With r2SCAN+rVV10//rev-vdW-DF2, we obtain for MoO₂Cl₂* + B* -> MoO₂Cl* + BCl* on Mo (321) (remark: this method puts whole depositions too far uphill) a ΔE_rxn (species adsorbed separately) of 0.21 eV. With r2SCAN+rVV10//rev-vdW-DF2, we obtain for Ru–hfac bond cleavage on Ru(0001) (Ru(hfac)(CO)* → Ru(CO)* + hfac*) (hfac: hexafluoroacetylacetonate) (remark: this method puts whole depositions too far uphill) a ΔE_rxn (species adsorbed separately) of 0.07 eV.